[r2SCAN+rVV10] hydroxylated β-Ga2O3(010) with a terminal-OH coverage of 5.8 per nm² and a bridging-OH coverage of 5.8 per nm², reaction O-H* + HfCl4 → O-HfCl3* + HCl (first ligand exchange), 1.37 nm² surface cell: zero-point energy correction to the activation energy from the adsorbed state = -0.11 eV, ZPE correction to the apparent activation barrier, measured from the separated reactants = -0.09 eV, ZPE contribution to the adsorption energy of the precursor state before reaction = 0.02 eV, ZPE(separated products) − ZPE(separated reactants) = -0.12 eV
[DFT-r2SCAN] wurtzite ZnO (P63mc), interstitial O, charge 0, C1 but nearly Cs symmetry, local vibrational mode: the 4th highest of 4, in a phonon gap (remark: its lab check passed, but had no case like this): harmonic ¹⁶O → ¹⁸O isotope shift for the defect O atom = -5.1 cm⁻¹, harmonic ¹⁶O → ¹⁸O isotope shift for an O atom 1.47 Å from the defect O atom = -4.3 cm⁻¹
[optB88-vdW on rev-vdW-DF2 geometries] bare α-Al2O3(0001), ordered monolayer of the phosphonic acid C6H7O3P (R-PO(OH)2 → RPO3H* + H*, R = phenyl, H* on a surface anion), 2.56 molecules per nm², 1 per cell (remark: not checked against measurements; protons moved, so the layer isn't quite the equation's product; includes a rearrangement of the surface): average reaction energy per adsorbate (uncoated surface and gas as reference, negative = favourable) = -4.88 eV
[HSE06 on r2SCAN geometries] amorphous In-Ga-O with In:Ga = 1:5, Ga atom (bonded to 5 O; 2.83 Å from the defect) at interstitial H (charge -1; as a hydroxyl; nearest metals Ga at 2.6 Å, Ga at 2.6 Å, Ga at 2.7 Å, Ga at 2.8 Å and Ga at 2.8 Å) (remark: such values missed their lab check; a learned potential made the glass; metals trap two of the electrons, and in HSE06 such forms are almost never as stable as charge +1; includes a lasting rearrangement of the glass): ⁷¹Ga quadrupolar coupling constant C_Q = 10.1 MHz
[PBEsol on HSE06 geometries] diamond (C), lattice vacancy neighboring a hydrogen interstitial, charge -1, spin 1, about C3v symmetry, nucleus: C with 4 C at 1.49 to 1.55 Å, 1.49 Å from the atom with the most spin, mean of 3 alike: A_iso(¹³C) = -7.37 MHz, axial component b of the carbon-13 hyperfine tensor (A∥ = a + 2b) = 0.69 MHz, net unpaired spin inside the atomic Voronoi polyhedron = 0.000 electrons
[r2SCAN-D4//ωB97X-D3(BJ)] gas-phase dissociative ionization e⁻ + GeMe2Cl → GeMeCl + CH3⁺ + 2 e⁻ (remark: not checked against measurements): 0 K thermochemical threshold energy = 11.85 eV
[PBEsol ΔSCF on HSE06 geometries] N-incorporated SiO2 on the polar surfaces of 4H-SiC, C atom (bonded to 4 Si at 1.85 to 1.97 Å; 3.7 Å from the defect's centre; 3.9 Å into the 4H-SiC from the interface at the Si face (0001) of 4H-SiC) at interstitial H (charge -1; 2.5 Å into the 4H-SiC from the interface at the Si face (0001) of 4H-SiC) in a stack (remark: atoms' shifts narrowly missed their lab check; one small model of the interface): C 1s binding energy shift with respect to the same atom without the defect = -0.56 eV, C 1s binding-energy shift excluding final-state screening, vs. the same atom with no defect = -0.53 eV, core-hole screening contribution to the C 1s shift with respect to the same atom in the absence of the defect = -0.03 eV
[PBE0-D3(BJ)/SMD//B3LYP-D4 with 12 explicit outer waters] reaction [CaF(H2O)7]⁺ ⇌ [CaF(OH)(H2O)5] + H2O + H⁺ in aqueous solution (remark: the same calculation in ωB97M-V/SMD missed its lab check; the method's mean absolute error on like measurements is 2.2 log units): pKa (25 °C) = 9.0
[DFT-r2SCAN] Pca2₁ Hf0.75Zr0.25O2 with 3.12% Sr on cation sites, compensated by vacancies on 1.56% of O sites, stress-free, Hf23Zr8SrO63 SQS supercell, one configuration (remark: not checked against measurements): a-axis lattice parameter = 5.269 Å, unit-cell edge b = 5.046 Å, unit-cell edge c = 5.092 Å
[ωB97M-V//ωB97X-D3(BJ)] gaseous Zn(CF3)2, name: bis(trifluoromethyl)zinc (remark: not checked against measurements): IE_ad = 10.37 eV, AEA = 1.02 eV, vertical photodetachment energy of the anion = 2.18 eV
[B2GP-PLYP-D3(BJ)//ωB97X-D3(BJ)] CHF2 + Cl channel of gas-phase CHF2Cl dissociation (remark: not checked against measurements): BDE at 0 K = 3.53 eV
[LDA on PBEsol geometries] RuAl (Pm-3m, #221), random distribution of Mo on the Al sublattice, concentration 24% on the aluminum sublattice, 11.8 per 100 sites overall: N(EF) = 0.39 states/(eV atom)
[LAK on r2SCAN geometries] heavily carbon-doped GaAs (F-43m, 1.4×10²¹ dopant atoms/cm³ on 6.25% of the arsenic sites), neutral dopants in a periodic supercell, undoped r2SCAN lattice parameters, without SOC (remark: not checked against measurements): distance of EF below the VB edge = 0.315 eV, E_CBM − EF = 1.442 eV
[RPBE on r2SCAN+rVV10 geometries] short-circuited TiN(111)/Al0.67Sc0.33N(0001)/TiN(111) capacitor with a wurtzite film and Ti-terminated electrodes, 8 cation planes thick, ordered alloy with zigzag chains of the rarer cation, rock-salt TiN strained to fit the film, abrupt single-domain model, with 2/3 N added for each outermost cation at its top interface, at the bottom electrode (remark: the same calculation in r2SCAN+rVV10 missed its lab check; the electrode is strained by up to 5.6%; an electrode reconstructed; includes any change in the interface's bonding): ΔφBn on switching P from pointing toward the electrode to pointing away from it = -0.99 eV
[HSE06 ΔSCF on r2SCAN+rVV10 geometries] bare rutile TiO2(110), surface Ti atom (bonded to 5 O, and to Cl of the adsorbate; 1.4 Å below the adsorbate-free surface's top heavy atom; one of 3 alike) beside the adsorbed product of the step HfCl4 → HfCl3* + Cl*, coverage 0.87 per nm² (remark: its lab check passed, but had no case like this; the product may have lower forms; less sure, as electrons probably drifted into a level that the hole pulls down; less sure for a transition metal in a compound): Ti 2p3/2 chemical shift referenced to the substrate's own Ti 2p3/2 line = 0.17 eV
[r2SCAN ΔSCF on r2SCAN+rVV10 geometries] bare NiAl(110), Al atom (bonded to O and 2 C, and to Ni of the surface) of intact adsorbed AlMe2(OiPr), coverage 1.08 per nm² (remark: its lab check passed, but had no case like this): Al 2p3/2 chemical shift referenced to the substrate's own Al 2p3/2 line = 0.01 eV, Al 2p3/2 initial-state shift vs. the substrate line = -0.71 eV, Al 2p3/2 final-state shift vs. the substrate line = 0.72 eV
[optB88-vdW//rev-vdW-DF2] the reaction Mo(PF3)6(g) + 2 SiH4(g) → MoSi2(s) + 6 PF3(g) + 4 H2(g) (remark: this method missed its lab check, putting depositions too far uphill): reaction energy without zero-point or thermal corrections = 1.78 eV, reaction free energy at 200 °C with each gas at 1 bar = -3.61 eV, reaction free energy at 300 °C with each gas at 1 bar = -4.61 eV, reaction free energy at 400 °C with each gas at 1 bar = -5.62 eV
[DFT-r2SCAN] F at the Σ5 (310)[001] symmetric tilt grain boundary in fcc Rh, one solute atom per 0.91 nm² (remark: this method missed its lab check): E_seg,min (from a bulk Rh substitutional site, negative if bound) = -1.51 eV
[HSE06 + a hydrogenic model with r2SCAN's band mass] zinc-blende GaP, carbon-for-phosphorus substitution (remark: not checked against measurements): (0/-1) acceptor level above the valence band = 0.06 eV, (0/-1) acceptor level below the conduction band = 2.20 eV; vs observed: GaP (zincblende, F-43m): defect level above the valence band = 0.0543 eV (for C, shallow acceptor, P site), defect level above the valence band = 0.0543 eV (for C, acceptor, P site)
[r2SCAN on r2SCAN+rVV10 geometries] pristine tungsten (110) substrate, F atom (bonded to 2 W of the surface; one of 2 alike) of reacted hexafluorobutadiene (split into 3 × F (on W) and C4F3 (on W)), adsorbate coverage of 0.88 per nm² (remark: other products may be lower): F Bader charge (ground state) = -0.71 e, Bader charge of F with the core hole (hole charge included) = -0.06 e, extra electrons in the adsorbate's Bader volumes with the core hole relative to the ground state (overestimate of charge transfer) = 0.42
[B2GP-PLYP-D3(BJ)//ωB97X-D3(BJ)] gas-phase dissociative electron attachment e⁻ + Mo(MeCp)(CO)(NO) → Mo(MeCp)(CO)⁻ + NO (remark: not checked against measurements; a ground state's spin is unsure; spin-contaminated; an electronic state is unsure): 0 K thermochemical threshold energy = 3.28 eV
[r2SCAN+rVV10] amorphous SiCN:H with a hydrogen content of 39 at.% (simulation cell Si36N22C28H54), one Kr atom (remark: not checked against measurements; the glass is a bond-switching model): median lowest-site insertion energy E_ins (5 cells, free-gas reference, negative = bound) = -0.26 eV, zero-point-corrected solution energy at the lowest-energy site (gas-phase reference, negative when bound, median over 5 cells) = -0.25 eV
[r2SCAN+rVV10] amorphous SiO2 with 4.1 OH/nm², band of the O-H stretch of weakly hydrogen-bonded OH bonded to Si (one mode per cell), cell area 1.5 nm² (remark: not checked against measurements; one small patch, and a learned potential made the glass): integrated IR absorption intensity per cell, polarised along the surface normal = 6.9 km/mol
[transition-state theory on ωB97M-V] gas-phase reaction AlMeCl2 + H2O → AlMeCl(OH) + HCl (remark: not checked against measurements; the saddle lies below the separated products; the reactants first form a complex; the barrier from the reactants' complex may be much higher): log10 of the effective first-order rate constant in s⁻¹ for 100 Pa of coreactant at 200 °C = 3.3, log10 of the effective first-order rate constant in s⁻¹ for 100 Pa of coreactant at 300 °C = 3.2, log10 of the effective first-order rate constant in s⁻¹ for 100 Pa of coreactant at 400 °C = 3.1
[r2SCAN on HSE06 geometries] 4H-SiC, nitrogen-for-carbon substitution neighboring a nitrogen interstitial, 4H polytype, charge +1, spin 1/2, on the quasi-cubic site of C, about Cs symmetry, nucleus: Si with 2 N at 1.67 to 1.85 Å and 2 C at 1.86 Å, 2.45 Å from the atom with the most spin (remark: the isotropic part lacks core polarization): ²⁹Si Fermi contact term = -106 MHz, anisotropic ²⁹Si hyperfine constant b (A∥ = a + 2b) = -3.57 MHz
[ωB97M-V//ωB97X-D3(BJ)] gas-phase ion-pair formation e⁻ + IrCp(CO)(SMe2) → Ir(CO)(SMe2)⁺ + Cp⁻ + e⁻ (remark: not checked against measurements; a ground state's spin is unsure): 0 K thermochemical threshold energy = 9.18 eV
[transition-state theory on rev-vdW-DF2//r2SCAN+rVV10] clean TiN (100) facet, reaction [C4H10O3P]* + Mo(PhEt)2 → [C4H10O3P]Mo(PhEt)* + PhEt (Mo(PhEt)2 = bis(ethylbenzene)molybdenum) at a full inhibitor layer of butylphosphonic acid (bound by BuPO3H2 → PC4H10O3* + ½ H2; 5.6 per nm²), less one molecule per cell,, 1.78 nm² periodic slab, gas held at 10 Pa (remark: not checked against measurements; from a constrained structure, not a true saddle; its electronic state is in doubt; with estimated vibrations): log10 of the rate constant from the adsorbed state in s⁻¹ at 250 °C = -41.8
[r2SCAN-D4//ωB97X-D3(BJ)] dissociative electron attachment to gas-phase TaCl5(py) yielding TaCl5⁻ and pyridine, py: pyridine (remark: not checked against measurements): 0 K thermochemical threshold energy = -1.11 eV
[r2SCAN+rVV10] α-PbO2-type TiO2 with 2 N for O and 1 O vacancy in 16 formula units, lowest arrangement found, stress-free, space group P1 (remark: not checked against measurements; the α-PbO2-type cell's phonons weren't tested): mean bond distance around Ti = 1.939 Å, CN_eff(Ti) = 5.4
[DFT-r2SCAN] ferroelectric orthorhombic HfO2, titanium interstitial: Ti–O nearest-neighbour bond length for charge +4 = 1.88 Å, Ti–O nearest-neighbour bond length for charge +3 = 1.93 Å, Ti–O nearest-neighbour bond length for charge +2 = 1.95 Å, Ti–O nearest-neighbour bond length for charge +1 = 1.97 Å, Ti–O nearest-neighbour bond length for charge 0 = 2.04 Å, Ti–O nearest-neighbour bond length for charge -2 = 2.05 Å
[r2SCAN-D4//PBE0-D3(BJ)] gas-phase reaction Mo(PhMe)2 → Mo(cyclo[C(CH2)CHCHCHCHCH])(PhMe) + H (remark: not checked against measurements): ΔH_rxn at 298 K = 345.5 kJ mol⁻¹
[DFT (LDA)] SrTiO3/CaZrO3 superlattice (perovskite structure, (111) orientation), 1 and 1 cation planes in turn, stress-free, space group Pc, pseudocubic axes a ≤ b ≤ c (remark: not checked against measurements; omits the quantum motion that keeps real SrTiO3 non-polar): avg. Ti polar shift ∥ a = 0.001 Å, polar displacement parallel to b averaged over titanium sites = 0.009 Å, average c-axis polar displacement of titanium atoms = 0.009 Å